Simulation summary

Within rev-vdW-DF2, CH3CH* on Al-terminated Ni2Al3(10-11) is found to have a minimum adsorbate–surface C–Al distance of 2.03 Å, a longest C-H bond length in the adsorbate of 1.11 Å and an internal C-C bond length of the adsorbate of 1.52 Å.
CHCCHCHC adsorbed on Al/Cu-terminated η2-CuAl(001) (axes b < c < a) was studied in rev-vdW-DF2, where its minimum adsorbate–surface C–Al distance equals 1.93 Å, its minimum adsorbate–surface C–Cu distance equals 2.16 Å, its length of the longest C-C bond within the adsorbed species equals 1.47 Å and its d(C–H) in the adsorbate equals 1.10 Å.
Within rev-vdW-DF2, Al(CH3CH(CH2)CH3)3 adsorbed on Al-terminated RuAl(100) precovered with 1.9 acac per nm² (1.61 nm² cell, acac: acetylacetonate) is found to have a minimum adsorbate–surface C–Al distance of 2.53 Å, a longest Al-C bond length in the adsorbate of 2.09 Å and a length of the longest C-C bond within the adsorbed species of 1.54 Å.
CH3 adsorbed on Al-terminated γ-TiAl(110) precovered with 7.3 I per nm² (1.37 nm² cell) was studied in rev-vdW-DF2 (remark: the surface itself rearranges; the layer rearranges into a lower form than its reference; the layer has a lower arrangement that the search missed; the search may have missed a lower arrangement of the layer; may include a further rebuilding of the surface), where its minimum adsorbate–surface C–Al distance equals 2.05 Å, its minimum adsorbate–surface C–Ti distance equals 2.28 Å, its minimum adsorbate–surface H–Ti distance equals 1.93 Å and its longest C-H bond length in the adsorbate equals 1.16 Å.
CH3CH(CH3)NCHCHNC(CH2)CH3* on Al-terminated NiAl(100) was studied in rev-vdW-DF2, where its minimum adsorbate–surface C–Al distance equals 2.02 Å, its minimum adsorbate–surface N–Al distance equals 1.96 Å, its length of the longest C-C bond within the adsorbed species equals 1.54 Å and its longest C-N bond length in the adsorbate equals 1.54 Å.